Formula, Symmetry, Case, Theory, Remark, Highest zone-center phonon frequency [cm⁻¹]
B2 CoAl, Pm-3m, +4.5% shear strain between [001] and [110], PET-OMat-S (machine-learned potential), without LO-TO splitting, 360
Cu1 Ni3, I4/mmm, -, HSE06, without LO-TO splitting, 263
TiAl2, P6222, on the lattice of TiSi2, HISS, without LO-TO splitting, 473
Mg1 Pb2 Se4 Sn1, C2/m, at 3 GPa, r²SCAN, without LO-TO splitting, 212
Cs2 O6 Sn1 Te1, R3, -, GGA-PBEsol, without LO-TO splitting, 641
NaBa2AgBr6, R3, at 1 GPa, r²SCAN, without LO-TO splitting, 191
α-Ti, P6_3/mmc, -1.2% biaxial strain in the (10-10) plane, HSE06, without LO-TO splitting, 183
Au1 I1, Cmme, -, rVV10, without LO-TO splitting, 185
Cu1 Ga2 Zr1, P4/mmm, at 1.5 GPa, HSE06, without LO-TO splitting, 255
La2PtS, R-3m, -, GGA-PBEsol, without LO-TO splitting, 220
Ti3Pt, Pm-3n, +2% biaxial strain in the (111) plane, PET-OMAD-S (machine-learned potential), without LO-TO splitting, 305
PbCdSn2Se4, P2/m, +1.5% uniaxial strain along [100], r²SCAN, without LO-TO splitting, 153
ordered Rb2S0.5Se0.5, P4/mmm, +1% biaxial strain in the (001) plane, HSE03+SOC, without LO-TO splitting, 151
Au3 Li1 Y4, P4/mmm, -2.4% biaxial strain in the (001) plane, PET-OMat-S (machine-learned potential), without LO-TO splitting, 315
Ba1 Ca3 Pd1, Pm-3m, -, GGA-PBEsol, without LO-TO splitting, 190
Ag1 In1 Pt1 Sc1, F-43m, -, HSE12, without LO-TO splitting, 216
Ag1 Au2 Cu2, C2/c, +0.75% biaxial strain in the (001) plane, EAM (force field), without LO-TO splitting, 198
In3 La1 Ni1, I-4m2, -, HSE06, without LO-TO splitting, 190
Bi2 Cu1 O6 V1, C2/m, -, GGA-PBEsol, without LO-TO splitting, 645
As2 Be2 K1 Li1, P-3m1, -, GGA-PBEsol, without LO-TO splitting, 570
F6 Mo1 Sr1, P312, +1.6% biaxial strain in the (11-20) plane, GGA-PBEsol, without LO-TO splitting, 605
Na2 Pt1 Se2, Cmc2_1, -, r²SCAN, without LO-TO splitting, 227
Ba2 Cu1 Ge2 Zn1, P-6m2, -, PET-OMAD-S (machine-learned potential), without LO-TO splitting, 209
Cu2 In1, C2/c, -1.2% biaxial strain in the (010) plane, r²SCAN, without LO-TO splitting, 214